Simulation summary

When CeIr3Si2 [P6/mmm] is calculated with DFT-r2SCAN, the density of states at the Fermi energy including spin-orbit interaction is 0.65 per eV per atom.

When Mg₅PdPb [P4/mmm] is calculated with DFT-r2SCAN, the density of states at the Fermi energy including spin-orbit interaction is 0.25 per eV per atom.

When CrNi₁₄Sb [P4/mmm] is calculated with DFT-r2SCAN, the density of states at the Fermi energy including spin-orbit interaction is 1.20 per eV per atom.

When YAm3Ti4O12 [P1] is calculated with r2SCAN+U, the density of states at the Fermi energy including spin-orbit interaction is 0.46 per eV per atom.

We ran DFT-r2SCAN on Zr₁₀Sn₇ [P3̄1m] and found that its density of states at the Fermi energy including spin-orbit interaction is 0.55 per eV per atom.

When Ba₂PtZn₃Ge₄ [P4̄m2] is calculated with DFT-r2SCAN, the density of states at the Fermi energy including spin-orbit interaction is 0.33 per eV per atom.

We ran r2SCAN+rVV10 on BaRhPtBi₂ [P2₁/m] and found that its density of states at the Fermi energy including spin-orbit interaction is 0.57 per eV per atom.

When K₂URuO₆ [Fm3̄m] is calculated with DFT-r2SCAN, the density of states at the Fermi energy including spin-orbit interaction is 0.27 per eV per atom.

When Ag₁₂Ga₆Sn [R3̄] is calculated with DFT-r2SCAN, the density of states at the Fermi energy including spin-orbit interaction is 0.28 per eV per atom.

We ran DFT-r2SCAN on Y₂Co₂SnC [Immm] and found that its density of states at the Fermi energy including spin-orbit interaction is 0.62 per eV per atom.

We ran DFT-r2SCAN on Zr₂Ni₂Au [P4/mbm] and found that its density of states at the Fermi energy including spin-orbit interaction is 0.53 per eV per atom.

When WNi₈ [I4/mmm] is calculated with DFT-r2SCAN, the density of states at the Fermi energy including spin-orbit interaction is 1.00 per eV per atom and the cohesive energy Ec including the spin-orbit interaction is 4.92 eV/atom.

We ran r2SCAN+rVV10 on La₄SiSbN [Cmcm] and found that its density of states at the Fermi energy including spin-orbit interaction is 0.55 per eV per atom.

We ran DFT-r2SCAN on SrPt2Al3 [C2/m] and found that its density of states at the Fermi energy including spin-orbit interaction is 0.34 per eV per atom.

We ran DFT-r2SCAN on Ta4CuSi [I422] and found that its density of states at the Fermi energy including spin-orbit interaction is 0.55 per eV per atom and its cohesive energy Ec including the spin-orbit interaction is 6.81 eV/atom.

We ran DFT-r2SCAN on Ni₁₄RhAu [Amm2] and found that its density of states at the Fermi energy including spin-orbit interaction is 0.98 per eV per atom.

When Pd₅Sb [C2/m] is calculated with DFT-r2SCAN, the density of states at the Fermi energy including spin-orbit interaction is 0.50 per eV per atom.

We ran r2SCAN+rVV10 on Na₂CeSnI₈ [P2/m] and found that its density of states at the Fermi energy including spin-orbit interaction is 0.72 per eV per atom.

We ran DFT-r2SCAN on NiRuIr₄ [Pmmm] and found that its density of states at the Fermi energy including spin-orbit interaction is 0.98 per eV per atom and its cohesive energy Ec including the spin-orbit interaction is 6.04 eV/atom.

When YMg2Au2Ga2 [R-3m] is calculated with DFT-r2SCAN, the density of states at the Fermi energy including spin-orbit interaction is 0.51 per eV per atom.

We ran DFT-r2SCAN on Th2PuS3 [C2/m] and found that its density of states at the Fermi energy including spin-orbit interaction is 0.70 per eV per atom.

We ran DFT-r2SCAN on Ta₅W₅Mo₂ [C2/m] and found that its density of states at the Fermi energy including spin-orbit interaction is 0.51 per eV per atom.

When CaTa₂Ru₃ [P4/mmm] is calculated with DFT-r2SCAN, the density of states at the Fermi energy including spin-orbit interaction is 0.27 per eV per atom and the cohesive energy Ec including the spin-orbit interaction is 6.25 eV/atom.

We ran r2SCAN+rVV10 on Sc₃Bi₂Se [C2/m] and found that its density of states at the Fermi energy including spin-orbit interaction is 0.45 per eV per atom.